{"compound": "unsupported ZnO(100) film (NaCl structure, Fm-3m, 5 cation layers)", "system": "bare", "method": "r²SCAN+rVV10", "remark": "not checked against measurements", "avg. bond length of surface O (CN = 5) [Å]": 2.13, "average Bader charge of surface O_5c [e]": -1.29}
{"compound": "unsupported MgO(100) film (NaCl structure, Fm-3m, 6 cation layers)", "system": "bare", "method": "r²SCAN+rVV10", "remark": "not checked against measurements", "avg. bond length of surface O (CN = 5) [Å]": 2.10, "average Bader charge of surface O_5c [e]": -1.68}